| Compound | System | Functional | Remark | Result |
|---|---|---|---|---|
| reaction H2* → 2 H* on Ni-terminated δ-Ni2Si(100) (axes b < a < c) precovered with 5.7 SiCl per nm² | 1.05 nm² surface supercell | harmonic transition-state theory on RPBE//rev-vdW-DF2 | - | log10 of the forward rate constant in s⁻¹ (200 °C) 11.3; log10 of the forward rate constant in s⁻¹ (300 °C) 11.6; log10 of the forward rate constant in s⁻¹ (400 °C) 11.8; log10 of the backward rate constant in s⁻¹ (300 °C, per site at unit coverages) 10.8; log10 of the reaction probability per collision from the gas (300 °C, if the layer doesn't block it) -3.2 |
| rock salt magnesium monoxide | Na atom occupying a Mg lattice site adjacent to a Ti atom occupying a Mg lattice site, charge +1, atom: Na with 6 O at 2.18 to 2.24 Å, part of the defect | HSE06 ΔSCF on r²SCAN geometries | such values missed their lab check, which had only other elements | core-level Na 1s binding-energy shift (relative to Na on Mg's site at charge -1) 0.94 eV |